DFT results

Q: What does vdW-DF2 give for Bi<sub>3</sub>CuIn<sub>3</sub> (space group Fmm2, #42) (remark: doubtful: it includes the strain energy of another functional's geometry)?
A: The energy of formation is 0.32 eV/atom.

Task: estimate the hybrid DFT (HSE06) result for HfOSe (space group P4/nmm, #129) (-2.25% biaxial strain in the (110) plane).
Answer: calculated smallest direct gap 1.436 eV, energy relative to the unstrained cell 15.46 meV/atom and mean in-plane stress, positive in tension -7.917 GPa

Q: What does rev-vdW-DF2 give for PdZnZr<sub>2</sub> (space group Fm-3m, #225)?
A: The volume is 18.7 Å³/atom.

Q: What does MACE-MPA-0 (machine-learned potential) give for Hf2SnSiO8 (space group P2/m)?
A: The lowest optical phonon at the zone centre (negative if imaginary) is -216.2 cm⁻¹.

Task: estimate the PET-MAD-S 1.6 (machine-learned potential) result for CuSbTe<sub>2</sub> (space group Cmmm, #65).
Answer: bulk modulus 59 GPa

Task: estimate the mTASK result for CO<sub>2</sub> (space group R-3m, #166) (at 1.5 GPa).
Answer: median energy of the optical transitions 11.55 eV

Q: What does DFT (PBEsol) give for AuCdF<sub>5</sub> (space group P-1, #2) (on the lattice of CaAuF5) (remark: doubtful)?
A: The Poisson's ratio (Hill average) is 0.234.

Task: estimate the DFT (r2SCAN) result for Au<sub>2</sub>CuSn (space group Fm-3m, #225) (at 6 GPa).
Answer: calculated band gap 0.00 eV

Q: What does DFT (PBEsol) give for Al<sub>4</sub>CoFeO<sub>8</sub> (space group F-43m, #216) (remark: not the ground state)?
A: The lowest optical phonon at the zone centre (negative if imaginary) is 189.4 cm⁻¹.

Task: estimate the EAM (force field) result for MoTi<sub>4</sub> (space group I4/m, #87) (+1% uniaxial strain along [100]).
Answer: energy relative to the unstrained cell 0.439 meV/atom and uniaxial stress, positive in tension 0.803 GPa

Task: estimate the HISS result for Al<sub>5</sub>Co<sub>4</sub>W (space group P4/mmm, #123).
Answer: net moment 0.29 μB/atom

Task: estimate the MACE-MPA-0 (machine-learned potential) result for CoCu<sub>2</sub>GaSe<sub>4</sub> (space group I-42m, #121).
Answer: bulk modulus 60 GPa

Q: What does DFT (PBEsol) give for ordered CdS<sub>0.5</sub>Se<sub>0.25</sub>Te<sub>0.25</sub> (space group C2, #5)?
A: The energy of formation is -0.53 eV/atom.

Task: estimate the r²SCAN+D3(BJ) result for ordered TaSe<sub>0.75</sub>S<sub>1.25</sub> (space group R3m, #160).
Answer: volume 20.8 Å³/atom

Task: estimate the PBEsol+D3(BJ) result for Ca<sub>2</sub>O<sub>8</sub>Si<sub>3</sub> (space group C2/m, #12) (+0.5% biaxial strain in the (001) plane).
Answer: calculated smallest direct gap 4.719 eV

Q: What does DFT (r2SCAN) give for Ag<sub>3</sub>AuCa (space group I4mm, #107) (remark: doubtful: two programs disagree under PBEsol)?
A: The lattice constant c is 13.17 Å.

Task: estimate the hybrid DFT (HSE06) result for AlAuSe<sub>4</sub>Si (space group I-4, #82).
Answer: elastic constant C13 31.81 GPa, elastic constant C33 63.22 GPa, elastic constant C44 29.43 GPa, Poisson's ratio (Hill average) 0.256, longitudinal speed of sound in a polycrystal 3.579 km/s and transverse speed of sound in a polycrystal 2.049 km/s

Q: What does LAK give for CaAuSb (space group P63mc) (+2.4% biaxial strain in the (10-10) plane, other dimensions held)?
A: The density of states within about 0.2 eV of the Fermi level is 0.037 states/eV per atom.

Q: What does SevenNet-l3i5 (machine-learned potential) give for eta-AuSn<sub>4</sub> (space group Ccce, #68) (+3.6% uniaxial strain along [100])?
A: The energy relative to the unstrained cell is 2.271 meV/atom and the uniaxial stress, positive in tension is 0.775 GPa.

Q: What does DFT (r2SCAN) give for FrRb2TaTe4 (space group I-42m)?
A: The hole mass (harmonic mean over directions) is 0.915 m_e.

Q: What does HSE06+BSE give for CaO<sub>3</sub>Te (space group P2<sub>1</sub>/c, #14)?
A: The binding energy of the lowest direct exciton is 0.994 eV, the energy of the lowest bright exciton is 4.042 eV and the refractive index at 589 nm with excitons is 2.062.

Q: What does G0W0+BSE give for monoclinic C7H4BrNS (space group P21) (P = 1.5 GPa)?
A: The binding energy of the lowest direct exciton is 0.678 eV, the energy of the lowest bright exciton is 3.459 eV and the refractive index at 589 nm with excitons is 2.012.

Q: What does sX-LDA give for C23H11F5O2S2 (space group P-1)?
A: The calculated band gap is 1.81 eV.

Q: What does TM give for Au<sub>6</sub>BBi<sub>2</sub> (space group Fm-3m, #225)?
A: The energy of formation is 0.17 eV/atom.